Computed values

Q: What does r2SCAN+U give for Al4Cu3GdO12 (Im-3) (remark: the magnetic order is undecided)?
A: The maximum local moment m_max is 6.91 μ_B, the saturation magnetisation μ_0M_s is 0.45 T and the energy of the lowest non-ferromagnetic order relative to the ferromagnetic state is 0.0 meV per magnetic atom.

Q: What does r2SCAN give for HfY2N3 (Fddd)?
A: The shear modulus is 152 GPa and the modulus of elasticity in tension is 365 GPa.

Task: estimate the r2SCAN result for Cu10Ge3 (C2/m).
Answer: volume per atom 12.2 Å^3/atom

Q: What does r2SCAN give for K3TeF (Pm-3m)?
A: The hydrogenic donor ionization energy E_D is 90.18 meV, the orbit radius of a donor electron in the hydrogenic model is 10.7 Å and the ε_static (point-charge screening) is 8.0.

Q: What does r2SCAN give for TiCr2B4 (Immm)?
A: The formation enthalpy is -0.67 eV/atom.

Q: What does r2SCAN give for the (120) surface plane of GaNi2Si3 (C2221) (no spin)?
A: The workfunction is 4.89 eV.

Task: estimate the r2SCAN result for CeC (Fm-3m).
Answer: formation enthalpy -0.20 eV/atom

Task: estimate the r2SCAN+rVV10 result for SrNaSb (F-43m).
Answer: computed electronic band gap 1.96 eV

Task: estimate the r2SCAN result for barium monogermanide (Cmcm).
Answer: magnetic moment per atom 0.00 μB/atom

Q: What does the study of a defect (r2SCAN, against HSE06's band edges) give for Cu_i in MoTa12O33 (C2)?
A: The defect formation energy for a midgap Fermi level, minimized over the allowed atomic chemical potentials is -0.88 eV and the E_f(Cu_i) at E_F = E_VBM + E_g/2 with μ_Cu at its elemental value is -0.88 eV.

Task: estimate the PBEsol result for Pd2Ba3 (P63/mmc).
Answer: calculated density 6.12 g cm⁻³, energy above the convex hull of competing phases 34 meV/atom and Fermi-level density of states 0.39 per eV per atom

Q: What does DD-RSH-CAM with spin-orbit coupling give for Cd2Ca3As2Se2 (R-3m)?
A: The computed electronic band gap is 1.68 eV.

Task: estimate the r2SCAN+rVV10 result for MoPb12KS14 (P1).
Answer: volume per atom 25.8 Å^3/atom

Q: What does r2SCAN give for the (102) surface of In2SnTe (I-42d)?
A: The E_surf is 0.42 J m-2.

Task: estimate the r2SCAN result for the (010) surface plane of TiMgN2 (Pmc21).
Answer: E_surf 1.09 J m-2

Task: estimate the r2SCAN result for AlRuFe2Sc2 (Cmcm).
Answer: formation enthalpy -0.37 eV/atom

Q: What does r2SCAN give for RuPdZnTe (P-4m2)?
A: The shear modulus is 23 GPa and the modulus of elasticity in tension is 58 GPa.

Task: estimate the r2SCAN result for ScRaO3 (Pm-3m).
Answer: shear modulus 53 GPa and modulus of elasticity in tension 140 GPa

Task: estimate the HSEsol result for ZnAl2S4 (Fd-3m).
Answer: computed smallest valence-to-conduction band separation at the same k-point 3.39 eV, calculated density 3.34 g cm⁻³ and energy above the convex hull of competing phases -45 meV/atom
Measurements on it find a density of 3.3 g/cm³ (spinel, experimental density).

Q: What does r2SCAN+U give for the (001) surface of CoOF (Pmn21) (remark: may be polar)?
A: The E_surf is 2.18 J m-2.

Q: What does r2SCAN give for Ir3O7 (P42/mnm)?
A: The shear modulus is 83 GPa and the modulus of elasticity in tension is 222 GPa.

Q: What does HSE06 give for WScMnLiO6 (R3)?
A: The maximum local moment m_max is 4.11 μ_B, the saturation magnetisation μ_0M_s is 0.00 T and the energy of the lowest non-ferromagnetic order relative to the ferromagnetic state is -5 meV per magnetic atom.

Task: estimate the r2SCAN result for V4FeMn15N20 (P4/m).
Answer: volume per atom 9.1 Å^3/atom

Q: What does the study of a defect (r2SCAN, against HSE06's band edges) give for Cl_i in Sc2CaTeO7 (Cmcm)?
A: The defect formation energy for a midgap Fermi level, minimized over the allowed atomic chemical potentials is 4.42 eV and the E_f(Cl_i) at E_F = E_VBM + E_g/2 with μ_Cl at its elemental value is 3.22 eV.